First-principles data

formula  system  theory  O-Zr distance at the TS (longer of the two bonds cleaved) [angstrom]  lower bound on the wavenumber of the unstable (imaginary) mode at the TS [cm⁻¹]
hydroxylated monoclinic ZrO2(001), with 7.5 bridging OH per nm²  etch step *Zr + *OH + HF(g) + H2O(g) → *Zr-F + H2O(g) + H2O(g) (HF turning OH into H2O, with H2O as the proton's relay), 1.07 nm² cell  r2SCAN+rVV10  2.31  452